Calculated properties

DFT (r2SCAN) run on cubic In3BN4 (P-43m, #215) (remark: doubtful: the gap is so narrow that the bands may be crossed or inverted) finished: calculated direct band gap = 0.658 eV
DFT-LDA run on rhombohedral AlSe (R-3m, #166) finished: minimum optical phonon frequency ω_min at the Γ point (imaginary modes negative) = 62.04 cm^-1
DFT (PBEsol) run on rhombohedral LiIrSe2 (R-3m, #166), (11-20)-plane biaxial strain: -3% (remark: doubtful) finished: mean electronic dielectric constant ε∞ = 14.95, direction-averaged n(0) = 3.866
r2SCAN+D3(BJ)-ATM run on MgTiPt2 (P4/mmm) (remark: doubtful) finished: ⟨vF⟩ = 5.609 10⁵ m/s
DFT-LDA run on Cu3Sn (P63/mmc), -2% biaxial strain in the (0001) plane finished: half-trace of the in-plane stress tensor (compression negative) = -3.585 GPa
DFT (r2SCAN) run on rhombohedral KNbO3 (R3m), -1.5% uniaxial strain along [1-100] finished: unit cell dimension c = 7.002 Å, density = 4.615 g/cm^3, mean nearest-neighbour (NN) spacing = 2.063 Å, shortest Nb nearest-neighbour distance = 1.873 Å, maximum first-shell bond length around niobium = 2.184 Å, mean transverse strain ε_trans = 0.545 % [measured: unstrained KNbO3 (orthorhombic, Amm2): density = 4.617 g/cm³]
DFT (r2SCAN) run on Pb4Cd2Se3STe2 (Cm) finished: conduction-band effective mass = 0.22 m_e
DFT (PBEsol) run on cubic KRbNaBiF6 (F-43m, #216) finished: formation energy = -2.61 eV/atom
HISS run on tetragonal ZrPd2Ag (I4/mmm, #139) finished: calculated band gap Eg = 0.00 eV
PET-OMat-S (machine-learned potential) run on tetragonal Au2ZnSiTe4 (I-42m, #121) (remark: without LO-TO splitting) finished: highest phonon wavenumber at q = 0 (without LO–TO splitting) = 302 cm^-1
hybrid DFT (HSE06) run on tetragonal W2Ge3 (I4/mmm, #139) (remark: without LO-TO splitting) finished: highest phonon wavenumber at q = 0 (without LO–TO splitting) = 231 cm^-1
LDA+U run on LaAgO2 (P63/mmc) finished: calculated direct band gap = 2.921 eV
DFT (r2SCAN) run on ScGaAl2N4 (P-42m) finished: conduction-band effective mass = 0.31 m_e
DFT (r2SCAN) run on FeB-type HfSi (Pnma), +1.12% shear strain between [010] and [100] finished: minimum optical phonon frequency ω_min at the Γ point (imaginary modes negative) = 109.7 cm^-1
PET-OMat-S (machine-learned potential) run on cubic MgLu2Ag (Fm-3m, #225) finished: cell volume per atom = 24.0 Å³ per atom
DFT-LDA run on tetragonal CaFe2Si2N (I4/mmm, #139) finished: magnetic moment per atom = 0.44 μB/atom
DFT (PBEsol) run on tetragonal AuGaSe2 (I-42m, #121) finished: c33 = 38.53 GPa, c44 = 1.61 GPa, Poisson's ratio (Voigt–Reuss–Hill average) = 0.358
HISS run on tetragonal BaAg2Sn2 (I4/mmm, #139) finished: DOS within ~0.2 eV of EF = 0.330 states/eV per atom
hybrid DFT (HSE06) run on monoclinic SnTiS2Se2 (C2, #5) finished: calculated band gap Eg = 2.17 eV
hybrid DFT (HSE06) run on orthorhombic RbSe (Immm, #71) finished: calculated band gap Eg = 2.15 eV
HSE06+D3 run on monoclinic Bi2Se2IBr (Pm, #6), under uniaxial strain of +2.4% in the [001] direction, other dimensions fixed (remark: without LO-TO splitting) finished: highest phonon wavenumber at q = 0 (without LO–TO splitting) = 182 cm^-1
DFT (PBEsol) run on rhombohedral Cd2HgMg2S5 (R3m, #160) (remark: without LO-TO splitting) finished: highest phonon wavenumber at q = 0 (without LO–TO splitting) = 380 cm^-1
PET-MAD-S 1.6 (machine-learned potential) run on tetragonal ScHfZr2N (P4/mmm, #123) finished: c44 = 63.78 GPa, Poisson's ratio (Voigt–Reuss–Hill average) = 0.273, isotropic aggregate VP = 4.960 km/s, vt (polycrystal) = 2.772 km/s, ΘD (elastic) = 345.7 K
DFT (r2SCAN) run on Ba2Cu2HfSe4S (Cm) finished: cell volume per atom = 24.6 Å³ per atom
PET-MAD-S 1.6 (machine-learned potential) run on monoclinic WNb2C3 (Cm, #8) finished: incompressibility = 257 GPa
hybrid DFT (HSE06) run on Ag2ZnSnS4 (I-42m) finished: calculated direct band gap = 1.443 eV
WC run on Hf2NS (P63/mmc) finished: formation energy = -1.66 eV/atom
DFT-LDA run on rhombohedral InGa3P3As (R3m, #160), with the lattice vectors of InGa3P3Sb finished: calculated band gap Eg = 0.25 eV
Hartree-Fock run on MgZnCdHgSe4 (I-4) finished: calculated direct band gap = 7.431 eV
GW (G0W0 from r2SCAN) run on rhombohedral CdAlSbTe (R3m, #160) finished: calculated band gap Eg = 1.92 eV
DFT (r2SCAN) run on monoclinic Cd5NiO6 (C2/m, #12) finished: formation energy = -1.19 eV/atom
MS0 run on cubic HfAuIn (F-43m, #216), (001)-plane biaxial strain: +2% finished: strain energy = 10.09 meV per atom, half-trace of the in-plane stress tensor (compression negative) = 3.722 GPa